Calculated properties

LAK on r2SCAN geometries predicts that an O atom (neighbours Ga at 1.86 Å (which has 4 O), Zn at 1.97 Å (4 O), In at 2.10 Å (4 O); 3.23 Å from the defect) at an O vacancy (charge +1; the missing O was bonded to 2 In and 1 Ga; nearest metals In at 2.1 Å, In at 2.2 Å, Ga at 3.0 Å, In at 3.2 Å and Ga at 3.5 Å) in InGaZnO4 in the amorphous state (remark: not checked against measurements; a learned potential made the glass; it may ionize in a larger cell; this form is never the stable one in HSE06) has a ¹⁷O isotropic hfcc of -42.1 MHz, an oxygen-17 principal hyperfine parameter A of smallest magnitude of -32.5 MHz, a principal ¹⁷O hyperfine coupling constant of intermediate magnitude of -32.9 MHz and a principal ¹⁷O hyperfine coupling constant of largest magnitude of -60.9 MHz.